Simulation summary

formula; system; functional; remark; result
(101)-oriented α-cristobalite SiO2 with a single-silanol surface concentration of 4.9 × 10¹⁴ cm⁻²; W atom (bonded to 2 O and 2 Cl, and to O of the surface) of intact adsorbed WO2Cl2, 0.61 nm⁻² coverage; r2SCAN ΔSCF on r2SCAN+rVV10 geometries; "not checked against measurements; less sure for a transition metal in a compound"; "core-level W 4f7/2 binding-energy shift (relative to W bonded to 2 O and 2 Cl in gaseous WO2Cl2) -0.67 eV; initial-state part of the W 4f7/2 shift (relative to W bonded to 2 O and 2 Cl in gaseous WO2Cl2) 0.17 eV; final-state (screening) part of the W 4f7/2 shift (relative to W bonded to 2 O and 2 Cl in gaseous WO2Cl2) -0.84 eV"
bare (110)-oriented tungsten surface; "surface W atom (bonded to 10 W, and to 2 C of the adsorbate; 0.1 Å above the adsorbate-free surface's top heavy atom) beside intact adsorbed Ru(EtCp)2, 0.88 nm⁻² coverage"; r2SCAN ΔSCF on r2SCAN+rVV10 geometries; "its lab check passed, but had no case like this; partly dissociated, with a bond stretched by over 18%"; "core-level W 4f7/2 binding-energy shift (relative to the substrate's own line) -0.20 eV; initial-state part of the W 4f7/2 shift (relative to the substrate's own line) -0.07 eV"
TiN(111) with NH adsorbed at 100% of the lattice positions that the next N atoms would occupy; "W atom (in F5W; bonded to 5 F, and to N of the surface) of the adsorbed product of the step N-H* + WF6 → N-WF5* + HF, 1.08 nm⁻² coverage"; r2SCAN ΔSCF on r2SCAN+rVV10 geometries; "not checked against measurements; an idealized termination; the product may have lower forms; less sure for a transition metal in a compound"; "core-level W 4f7/2 binding-energy shift (relative to W bonded to 6 F in gaseous WF6, after adding the adsorbate-free surface's work function) -8.95 eV; initial-state part of the W 4f7/2 shift (relative to W bonded to 6 F in gaseous WF6, after adding the adsorbate-free surface's work function) -4.27 eV; final-state (screening) part of the W 4f7/2 shift (relative to W bonded to 6 F in gaseous WF6, after adding the adsorbate-free surface's work function) -4.68 eV"
bare m-HfO2(-111) surface; "W atom (in F5W; bonded to 5 F, and to 2 O of the surface) of the adsorbed product of the step WF6 → WF5* + F*, 0.76 nm⁻² coverage"; HSE06 ΔSCF on r2SCAN+rVV10 geometries; "not checked against measurements; the product may have lower forms; less sure, as electrons probably drifted into a level that the hole pulls down; less sure for a transition metal in a compound"; core-level W 4f7/2 binding-energy shift (relative to W bonded to 6 F in gaseous WF6) -3.43 eV
bare (111)-oriented iridium surface; W atom (bonded to 6 Cl, and to Ir of the surface) of intact adsorbed WCl6, 0.98 nm⁻² coverage; r2SCAN ΔSCF on r2SCAN+rVV10 geometries; "not checked against measurements; at best metastable, as a reacted form is lower; less sure for a transition metal in a compound"; "core-level W 4f7/2 binding-energy shift (relative to W bonded to 6 Cl in gaseous WCl6, after adding the adsorbate-free surface's work function) -4.46 eV; initial-state part of the W 4f7/2 shift (relative to W bonded to 6 Cl in gaseous WCl6, after adding the adsorbate-free surface's work function) -1.53 eV; final-state (screening) part of the W 4f7/2 shift (relative to W bonded to 6 Cl in gaseous WCl6, after adding the adsorbate-free surface's work function) -2.93 eV"
bare (111)-oriented palladium surface; "W atom (in Cl4W; bonded to 4 Cl, and to 4 Pd of the surface) of the adsorbed product of the step WCl5 → WCl4* + Cl*, 0.95 nm⁻² coverage"; r2SCAN ΔSCF on r2SCAN+rVV10 geometries; "not checked against measurements; the product may have lower forms; less sure for a transition metal in a compound"; "core-level W 4f7/2 binding-energy shift (relative to W bonded to 6 F in gaseous WF6, after adding the adsorbate-free surface's work function) -7.89 eV; initial-state part of the W 4f7/2 shift (relative to W bonded to 6 F in gaseous WF6, after adding the adsorbate-free surface's work function) -3.32 eV; final-state (screening) part of the W 4f7/2 shift (relative to W bonded to 6 F in gaseous WF6, after adding the adsorbate-free surface's work function) -4.57 eV"